Simulation summary

Calculations on the O vacancy (V_O) in La₃AgO₆ (P2/m) (site 2l at 0.5 0.25 0.5, in equilibrium with the phases into which the crystal would decompose) with r²SCAN with HSE06 band edges (remark: further charges may be stable) yield a formation energy with the Fermi level at midgap of 0.57 eV.
Calculations on a substitutional C impurity at the N site (C_N) in alpha-triphosphorus pentanitride (C2/c) (8f site at (0.14, 0.36, 0.9), in equilibrium with the host's decomposition products) with r²SCAN with HSE06 band edges yield a formation energy with the Fermi level at midgap of 1.10 eV.
With r²SCAN, we obtain for the (01-12) surface of rhombohedral K2Sn2O3 (R-3m) (ending in K2O over Sn2O2, from the bulk band edges) an ionization energy of 2.00 eV.
With HSE, we obtain for the S–vacancy pair moving on the O sublattice in monoclinic hafnia (P2₁/c) (charge state 0) a migration energy in the (1 0 0) plane of 3.11 eV.